First-principles data

formula	space group	method	result
In2Mn2O7	Fd-3m	r2SCAN+U	minimum energy spacing between the highest and second-highest valence bands near the band edge 0.00 eV; smallest principal effective mass of holes 4.28 m₀; mh* along the heaviest direction 4.28 m₀; VB1–VB2 splitting at the VBM 0.00 eV; energy of the lowest opposite-spin conduction state above the conduction band minimum 0.37 eV; energy separation between the VBM and the opposite-spin valence band edge 0.00 eV
MnBr2	I-42d	r2SCAN+U+rVV10	minimum energy spacing between the highest and second-highest valence bands near the band edge 0.00 eV; smallest principal effective mass of holes 3.91 m₀; mh* along the heaviest direction 3.98 m₀; VB1–VB2 splitting at the VBM 0.09 eV
alpha-MoHg2O4	-	r2SCAN+D4	minimum energy spacing between the highest and second-highest valence bands near the band edge 0.63 eV; smallest principal effective mass of holes 0.43 m₀; mh* along the heaviest direction 1.12 m₀; VB1–VB2 splitting at the VBM 0.84 eV; valence-band effective mass ratio of the heaviest to the lightest in-plane direction 2.0; lightest in-plane hole effective mass 0.43 m₀
β-HfNI	-	r2SCAN+D4	minimum energy spacing between the highest and second-highest valence bands near the band edge 0.00 eV; smallest principal effective mass of holes 0.51 m₀; mh* along the heaviest direction 4.16 m₀; VB1–VB2 splitting at the VBM 0.00 eV; mean in-plane effective mass of holes mh* 0.51 m₀